revPBE gives the (110) surface of rutile HfO2 (space group P42/mnm) (3.5 Å film) a calculated VBM–CBM gap of 0.00 eV. Experimentally, bulk HfO2 (monoclinic, P21/c) has a band gap of 5.7 eV.
DFT-r2SCAN predicts that a (11-20) slab of Ge1 Hg1 Sb2 (space group R3m) (4.5 Å film) has a calculated VBM–CBM gap of 0.56 eV.